gaseous MnI(CO)5, name: pentacarbonyliodomanganese by ωB97X-D3(BJ) → largest C-Mn-I angle 180 degrees
clean Si(100)-p(2×2) with buckled dimers, Ta atom (bonded to 5 F, and to Si of the surface) of intact adsorbed TaF5, adsorbed at an areal density of 0.85/nm² by r²SCAN ΔSCF on r²SCAN+rVV10 geometries (remark: not checked against measurements; partly dissociated, with a bond stretched by over 18%; less sure for a transition metal in a compound) → initial-state part of the Ta 4f7/2 shift (relative to Ta bonded to 5 F in gaseous TaF5) -0.50 eV